## rhombohedral rubidium bismuth fluoride (Rb3BiF6) (R3), neutral O interstitial, vs. pure elements, 30 atoms/cell
r2SCAN results
formation enthalpy: 2.09 eV

## HfNiZn11 (P-1)
HSE06 results
density of electronic states g(E) within roughly 0.4 eV on either side of the Fermi level: 0.242 states/eV per atom

## Nb2In5 (P4/mbm), (100) surface, 10.0 Å film
r2SCAN+D3(BJ) results
work function: 4.16 eV

## In2TeS, sheet
N12 results
remark: doubtful
conduction band minimum below the vacuum level: 4.50 eV

## tetragonal rubidium palladium hydride (Rb2PdH4) (P42/mnm)
HSE06 results
computed largest gap near EF: 4.318 eV
computed E_LUMO − E_HOMO: 4.318 eV

## orthorhombic intermetallic LaPdSn2 (Cmcm), (001) face, 6.9-Å-thick slab
PBEsol results
density of electronic states g(E) within roughly 0.2 eV on either side of the Fermi level: 0.913 states/eV per atom

## hexagonal titanium platinum silicide (TiPtSi) (P63mc), neutral Ti-on-Si antisite defect, vs. pure elements, 36 atoms/cell
r2SCAN results
formation enthalpy: 2.01 eV

## monoclinic potassium gallium selenide (KGaSe2) (C2/c)
r2SCAN+rVV10 results
atomic volume: 29.1 Å³ per atom